Calculated properties

When Cu2 La1 [No. 191] is calculated with PBEsol + Boltzmann transport (remark: the same calculation in r2SCAN missed its lab check), the phonon-limited electrical resistivity along a at 673 K is 35.8 uOhm cm, the ρph along the c axis at 673 K is 61.4 uOhm cm and the phonon-limited electrical resistivity at 673 K, averaged over directions is 41.6 uOhm cm.
We ran RPBE + Boltzmann transport on Ag1 P1 Pd5 [No. 123] (remark: the same calculation in r2SCAN missed its lab check) and found that its phonon-limited electrical resistivity along a at 673 K is 24.9 uOhm cm, its ρph along the c axis at 673 K is 31.4 uOhm cm and its phonon-limited electrical resistivity at 673 K, averaged over directions is 26.8 uOhm cm.
We ran PBEsol + Boltzmann transport on rutile iridium dioxide (remark: the same calculation in r2SCAN missed its lab check) and found that its phonon-limited electrical resistivity along a at 673 K is 23.2 uOhm cm, its ρph along the c axis at 673 K is 37.5 uOhm cm and its phonon-limited electrical resistivity at 673 K, averaged over directions is 26.6 uOhm cm.
We ran r2SCAN + Boltzmann transport on Ag1 Pt5 Si1 [No. 123] (remark: this method missed its lab check) and found that its phonon-limited electrical resistivity along a at 673 K is 28.7 uOhm cm, its ρph along the c axis at 673 K is 34.2 uOhm cm and its phonon-limited electrical resistivity at 673 K, averaged over directions is 30.3 uOhm cm.
We ran PBEsol + Boltzmann transport on delta-Ni₃Sb (axes labelled so that a is shorter than b) (remark: the same calculation in r2SCAN missed its lab check) and found that its phonon-limited electrical resistivity along a at 673 K is 20.0 uOhm cm, its electron-phonon resistivity at 673 K along [010] is 35.3 uOhm cm, its ρph along the c axis at 673 K is 27.1 uOhm cm and its phonon-limited electrical resistivity at 673 K, averaged over directions is 26.1 uOhm cm.
When In [I4/mmm] is calculated with RPBE + Boltzmann transport, the phonon-limited electrical resistivity along a at 673 K is 26.1 uOhm cm, the ρph along the c axis at 673 K is 26.4 uOhm cm and the phonon-limited electrical resistivity at 673 K, averaged over directions is 26.2 uOhm cm.
When Pd2In3 [P-3m1] is calculated with r2SCAN + SOC + Boltzmann transport (remark: the same calculation in r2SCAN missed its lab check), the phonon-limited electrical resistivity along a at 673 K is 18.0 uOhm cm, the ρph along the c axis at 673 K is 27.7 uOhm cm and the phonon-limited electrical resistivity at 673 K, averaged over directions is 20.4 uOhm cm.
When W₅Si₃ (pentatungsten trisilicide) [No. 140] is calculated with r2SCAN + SOC + Boltzmann transport (remark: the same calculation in r2SCAN missed its lab check; the mean free path is too short for Boltzmann transport to be reliable), the phonon-limited electrical resistivity along a at 673 K is 136 uOhm cm, the ρph along the c axis at 673 K is 184 uOhm cm and the phonon-limited electrical resistivity at 673 K, averaged over directions is 149 uOhm cm.
When CaNiN (calcium nickel nitride) [No. 131] is calculated with RPBE + Boltzmann transport (remark: the same calculation in r2SCAN missed its lab check), the phonon-limited electrical resistivity along a at 673 K is 8.32 uOhm cm, the ρph along the c axis at 673 K is 361 uOhm cm and the phonon-limited electrical resistivity at 673 K, averaged over directions is 12.3 uOhm cm.
We ran r2SCAN + Boltzmann transport on AlB2-type ScB2 [P6/mmm] (remark: this method missed its lab check) and found that its phonon-limited electrical resistivity along a at 673 K is 26.9 uOhm cm, its ρph along the c axis at 673 K is 31.0 uOhm cm and its phonon-limited electrical resistivity at 673 K, averaged over directions is 28.1 uOhm cm.
When WAlB [Cmcm] is calculated with RPBE + Boltzmann transport (remark: the same calculation in r2SCAN missed its lab check), the phonon-limited electrical resistivity along a at 673 K is 33.1 uOhm cm, the electron-phonon resistivity at 673 K along [010] is 153 uOhm cm, the ρph along the c axis at 673 K is 56.1 uOhm cm and the phonon-limited electrical resistivity at 673 K, averaged over directions is 55.0 uOhm cm.
When C14 ScOs₂ is calculated with r2SCAN + SOC + Boltzmann transport (remark: the same calculation in r2SCAN missed its lab check; the mean free path is too short for Boltzmann transport to be reliable), the phonon-limited electrical resistivity along a at 673 K is 319 uOhm cm, the ρph along the c axis at 673 K is 125 uOhm cm and the phonon-limited electrical resistivity at 673 K, averaged over directions is 210 uOhm cm.
We ran PBEsol + Boltzmann transport on LuNi4B [P6/mmm] (remark: the same calculation in r2SCAN missed its lab check) and found that its phonon-limited electrical resistivity along a at 673 K is 64.7 uOhm cm, its ρph along the c axis at 673 K is 24.9 uOhm cm and its phonon-limited electrical resistivity at 673 K, averaged over directions is 42.2 uOhm cm.
When Ag2 Ca1 Ge2 [No. 139] is calculated with r2SCAN + Boltzmann transport (remark: this method missed its lab check), the phonon-limited electrical resistivity along a at 673 K is 33.1 uOhm cm, the ρph along the c axis at 673 K is 19.6 uOhm cm and the phonon-limited electrical resistivity at 673 K, averaged over directions is 27.0 uOhm cm.
When PdBi [P63/mmc] is calculated with r2SCAN + Boltzmann transport (remark: this method missed its lab check), the phonon-limited electrical resistivity along a at 673 K is 24.4 uOhm cm, the ρph along the c axis at 673 K is 31.2 uOhm cm and the phonon-limited electrical resistivity at 673 K, averaged over directions is 26.4 uOhm cm.
When Ca1 Ge2 Rh2 [No. 139] is calculated with r2SCAN + SOC + Boltzmann transport (remark: the same calculation in r2SCAN missed its lab check), the phonon-limited electrical resistivity along a at 673 K is 40.0 uOhm cm, the ρph along the c axis at 673 K is 21.6 uOhm cm and the phonon-limited electrical resistivity at 673 K, averaged over directions is 31.2 uOhm cm.
We ran r2SCAN + SOC + Boltzmann transport on titanium tin carbide MAX phase (remark: the same calculation in r2SCAN missed its lab check) and found that its phonon-limited electrical resistivity along a at 673 K is 29.1 uOhm cm, its ρph along the c axis at 673 K is 77.4 uOhm cm and its phonon-limited electrical resistivity at 673 K, averaged over directions is 36.8 uOhm cm.
We ran PBEsol + Boltzmann transport on Ni3Sn-type MoRh₃ (remark: the same calculation in r2SCAN missed its lab check) and found that its phonon-limited electrical resistivity along a at 673 K is 40.4 uOhm cm, its ρph along the c axis at 673 K is 39.7 uOhm cm and its phonon-limited electrical resistivity at 673 K, averaged over directions is 40.2 uOhm cm.
When L10 PdZn is calculated with r2SCAN + Boltzmann transport (remark: this method missed its lab check), the phonon-limited electrical resistivity along a at 673 K is 11.5 uOhm cm, the ρph along the c axis at 673 K is 6.13 uOhm cm and the phonon-limited electrical resistivity at 673 K, averaged over directions is 8.91 uOhm cm.
We ran r2SCAN + Boltzmann transport on B4 V3 [No. 71] (remark: this method missed its lab check) and found that its phonon-limited electrical resistivity along a at 673 K is 25.4 uOhm cm, its electron-phonon resistivity at 673 K along [010] is 33.6 uOhm cm, its ρph along the c axis at 673 K is 31.4 uOhm cm and its phonon-limited electrical resistivity at 673 K, averaged over directions is 29.7 uOhm cm.
We ran RPBE + Boltzmann transport on Nb1 Pd2 [No. 71] (remark: the same calculation in r2SCAN missed its lab check) and found that its phonon-limited electrical resistivity along a at 673 K is 26.5 uOhm cm, its electron-phonon resistivity at 673 K along [010] is 28.1 uOhm cm, its ρph along the c axis at 673 K is 53.7 uOhm cm and its phonon-limited electrical resistivity at 673 K, averaged over directions is 32.6 uOhm cm.
We ran RPBE + Boltzmann transport on Pt2Al3 [P-3m1] (remark: the same calculation in r2SCAN missed its lab check) and found that its phonon-limited electrical resistivity along a at 673 K is 14.2 uOhm cm, its ρph along the c axis at 673 K is 25.4 uOhm cm and its phonon-limited electrical resistivity at 673 K, averaged over directions is 16.7 uOhm cm.
When La1 Os2 Si2 [No. 139] is calculated with r2SCAN + SOC + Boltzmann transport (remark: the same calculation in r2SCAN missed its lab check), the phonon-limited electrical resistivity along a at 673 K is 73.8 uOhm cm, the ρph along the c axis at 673 K is 33.2 uOhm cm and the phonon-limited electrical resistivity at 673 K, averaged over directions is 52.4 uOhm cm.
We ran r2SCAN + SOC + Boltzmann transport on Pt2CdZn [P4/mmm] (remark: the same calculation in r2SCAN missed its lab check) and found that its phonon-limited electrical resistivity along a at 673 K is 9.99 uOhm cm, its ρph along the c axis at 673 K is 7.22 uOhm cm and its phonon-limited electrical resistivity at 673 K, averaged over directions is 8.86 uOhm cm.
We ran PBEsol + Boltzmann transport on Rh3 W1 [No. 194] (remark: the same calculation in r2SCAN missed its lab check) and found that its phonon-limited electrical resistivity along a at 673 K is 46.4 uOhm cm, its ρph along the c axis at 673 K is 38.4 uOhm cm and its phonon-limited electrical resistivity at 673 K, averaged over directions is 43.4 uOhm cm.
We ran r2SCAN + Boltzmann transport on Au5 Sr1 [No. 191] (remark: this method missed its lab check) and found that its phonon-limited electrical resistivity along a at 673 K is 52.0 uOhm cm, its ρph along the c axis at 673 K is 18.9 uOhm cm and its phonon-limited electrical resistivity at 673 K, averaged over directions is 32.8 uOhm cm.
We ran r2SCAN + Boltzmann transport on Li1 Pd1 [No. 187] (remark: this method missed its lab check) and found that its phonon-limited electrical resistivity along a at 673 K is 5.43 uOhm cm, its ρph along the c axis at 673 K is 22.8 uOhm cm and its phonon-limited electrical resistivity at 673 K, averaged over directions is 7.28 uOhm cm.
We ran r2SCAN + Boltzmann transport on Al6 Re1 [No. 63] (remark: this method missed its lab check) and found that its phonon-limited electrical resistivity along a at 673 K is 190 uOhm cm, its electron-phonon resistivity at 673 K along [010] is 94.5 uOhm cm, its ρph along the c axis at 673 K is 107 uOhm cm and its phonon-limited electrical resistivity at 673 K, averaged over directions is 119 uOhm cm.
We ran PBEsol + Boltzmann transport on γ′-Cu₃Al (axes labelled so that a is shorter than b) (remark: the same calculation in r2SCAN missed its lab check) and found that its phonon-limited electrical resistivity along a at 673 K is 8.28 uOhm cm, its electron-phonon resistivity at 673 K along [010] is 12.3 uOhm cm, its ρph along the c axis at 673 K is 12.3 uOhm cm and its phonon-limited electrical resistivity at 673 K, averaged over directions is 10.6 uOhm cm.
We ran r2SCAN + Boltzmann transport on ThCr2Si2-type ScCo₂Si₂ (remark: this method missed its lab check) and found that its phonon-limited electrical resistivity along a at 673 K is 46.7 uOhm cm, its ρph along the c axis at 673 K is 22.2 uOhm cm and its phonon-limited electrical resistivity at 673 K, averaged over directions is 34.2 uOhm cm.
When CrB-type HfAl [Cmcm] is calculated with PBEsol + Boltzmann transport (remark: the same calculation in r2SCAN missed its lab check), the phonon-limited electrical resistivity along a at 673 K is 36.9 uOhm cm, the electron-phonon resistivity at 673 K along [010] is 112 uOhm cm, the ρph along the c axis at 673 K is 90.1 uOhm cm and the phonon-limited electrical resistivity at 673 K, averaged over directions is 63.7 uOhm cm.
We ran PBEsol + Boltzmann transport on Mg2 Ni3 Si1 [No. 166] (remark: the same calculation in r2SCAN missed its lab check) and found that its phonon-limited electrical resistivity along a at 673 K is 55.7 uOhm cm, its ρph along the c axis at 673 K is 16.2 uOhm cm and its phonon-limited electrical resistivity at 673 K, averaged over directions is 30.8 uOhm cm.